Calculated properties

1. (110) Ta5Nb3 surface (space group P4/mmm), 11.6 Å slab: HSE06 hybrid DFT (remark: doubtful: it includes the strain energy of another functional's geometry) γ_surf 2.5 J/m^2
2. (001) Rh5Ni4 surface (space group I4/mmm), 7.3 Å slab: PET-OMat-S (machine-learned potential) γ_surf 2.2 J/m^2